Calculated properties

Q: What does LDA give for a nanosheet of Mo2Se2STe?
A: The energy of mixing from Mo2S3Te and Mo2Se3Te as such sheets is 1.279 meV/atom.